Calculated properties

With MACE-MPA-0 (machine-learned potential), we obtain for Zr4Cr3N7 [C2/m, No. 12] a volume of 10.7 Å³ per atom.